First-principles data

Within r²SCAN, a Ga dangling bond (backed by three N) with Si in place of the Ga near the interface of Si3N4 on the polar faces of GaN (0.6 Å into the GaN from interface 1, the Ga face, (0001), of GaN against Si3N4) (remark: one site in one model; shallow levels aren't counted; the defect moves or rebonds away from this site; a nearby site is lower; its depth differs with its charge) is found to have a charge state with minimum formation energy at the GaN VBM of 2 e and an equilibrium charge state with E_F at the conduction band edge of GaN of 0.00 e.